Calculated properties

AsGa6In6P9Sb2 (Pm) / PBE+D3(BJ) (remark: doubtful: it includes the strain energy of another functional's geometry) / E_form -0.2 eV per atom
Ge2RbRu2 (Fddd), (010) facet, 8.0 Å slab / optB88-vdW / work function φ 3.3 eV
ordered NiGe0.5Si0.5 (P21), (100) facet, 4.5 Å slab / RPBE / D(E) averaged from about 0.2 eV below to about 0.2 eV above E_F 0.411 states/eV per atom
ordered In0.5Ga0.5Se, Pb at the In position in a sheet, on 1 of 9 sublattice sites / vdW-DF-C09 / calculated largest gap near E_F 1.217 eV / calculated electronic gap between occupied and empty levels 0.000 eV
ordered ZnS0.5Se0.5 (R3m), (11-20) facet, 7.8 Å slab / GGA-PBE / calculated band gap 2.2 eV
SrCaGe (Pnma), (001) surface, 9.2 Å film / GGA-PBE / surface energy σ 0.6 J/m2
Al2Cu3, thin film exposing the (001) face, ~10 Å slab cut parallel to {103} of the tetragonal parent structure, with In occupying the outermost Al sites / GGA-PBE / work function φ 4.0 eV
zinc-blende aluminum arsenide, (110) facet, 16.2 Å slab / HSE06@PBE / ionization potential 5.7 eV [observed: AlAs (F-43m): ionisation energy = 6 eV]
ordered HfGe0.5Si0.5O4 (I-4) / GGA-PBE / lattice parameter a 4.819 Å / cell parameter along the c axis 10.56 Å / ρ 7.932 g/cm³ / average distance from each atom to its closest neighbor 1.798 Å / average bond length from Hf to its 8 closest atoms 2.204 Å
CoNiB (Fmmm), (110) surface, 5.4 Å film / GGA-PBE / magnetic moment per atom 0.4 μB/atom
ordered In0.375Ga0.375Al0.25N (Cm) / GGA-PBE / average bond length from Al to its 4 closest atoms 1.968 Å
ordered SnS0.5Se1.5 (P21/m), 2D form, 3L / PBEsol+D3(BJ) (remark: doubtful) / electron affinity (EA) 5.4 eV
Al4In2Te3Se3, sheet / r²SCAN / E_form -0.6 eV per atom
ordered In0.5Ga0.5Te (P4/mmm), neutral In vacancy defect, supercell size: 32 atoms, reference: pure elements / GGA-PBE / ΔE_f 0.6 eV
ordered Ga1.5Al1.5AsN2 (Cm) / GGA-PBEsol / ρ 4.937 g/cm³ / average distance from each atom to its closest neighbor 2.016 Å / lattice parameter a 5.878 Å / cell length b 10.32 Å / cell parameter along the c axis 5.497 Å / conventional unit-cell parameter β 90.27 deg
beta-HgS (F-43m), (110) surface, 4.2 Å film / GGA-PBEsol / average distance from each atom to its closest neighbor 2.460 Å / extent of the slab's atomic coordinates along the surface normal 2.448 Å / min. internuclear distance 2.460 Å
CdI2-type tin diselenide, 2D form, 2L / GGA-PBE / calculated minimum direct energy gap 0.993 eV [observed: bulk SnSe2 (CdI2 type, P-3m1): smallest direct gap = 1.62 eV (single crystal, 300 K, forbidden direct transitions, optical absorption edge)]
CsCl-type ruthenium monosilicide (Pm-3m), (110) facet, 8.3 Å slab / GGA-PBE / surface energy σ 1.6 J/m2
ordered In0.5Al0.5As0.125P0.375Sb0.5 (R3m) / r²SCAN (remark: doubtful: it includes the strain energy of another functional's geometry) / energy relative to the composition-weighted average of InAlAsSb and InAlPSb in their R3m forms 1.031 meV atom⁻¹
zinc-blende Sn0.5Ge0.5 / r²SCAN / lattice parameter a 6.129 Å / ρ 5.520 g/cm³ / average distance from each atom to its closest neighbor 2.654 Å / average bond length from Sn to its 4 closest atoms 2.654 Å
NbWTe4 (Cm), sheet, 1 layer / PBE+D3(BJ) / average distance from each atom to its closest neighbor 2.743 Å / thickness d from the bottommost to the topmost atom 3.861 Å / lattice parameter a 3.548 Å / cell length b 6.151 Å
HfN3Ti2 (I4/mmm), neutral N vacancy defect (next to 1 Hf and 5 Ti), 30 atoms per supercell / GGA-PBEsol / mean outward NN displacement Δr around the defect 0.095 Å / largest host-atom relaxation distance 0.105 Å
LiPt2 (Fd-3m), Cd at the Li position, on 1 of 8 sublattice sites / LDA / D(E) averaged from about 0.4 eV below to about 0.4 eV above E_F 0.396 states/eV per atom
rock-salt magnesium selenide / HSE06 / calculated largest gap near E_F 2.800 eV / calculated electronic gap between occupied and empty levels 2.800 eV [observed: MgSe (zinc blende, F-43m): band gap = 4.05 eV (300 K)]